DFT results

Within DFT-PBEsol, rhombohedral CaSnSe2 (R-3m, rhombohedral) is found to have an atomic volume of 26.3 Å3/atom.
Within HSE06+D3(BJ), orthorhombic RuNO2F6 (Cmmm, orthorhombic) (external pressure of 6 GPa) is found to have a computed energy band gap of 3.48 eV.
Cs2MgCdAsP (I212121) was studied in DFT-r2SCAN, where its m_h* (harmonic average over directions) equals 0.607 m_0 and its ΔE_mix vs. P-4m2 Cs2MgCdP2 and P-4m2 Cs2MgCdAs2 equals 1.787 meV atom⁻¹.
orthorhombic Si2CSn (Fmm2, orthorhombic) (biaxially strained by +3% in the (010) plane) was studied in DFT-r2SCAN, where its length of lattice vector a equals 3.788 angstrom, its b equals 8.812 angstrom, its length of lattice vector c equals 9.341 angstrom, its D_calc equals 3.981 g/cm³, its mean nearest-neighbour distance equals 2.016 angstrom and its minimum first-shell distance around Sn equals 2.281 angstrom.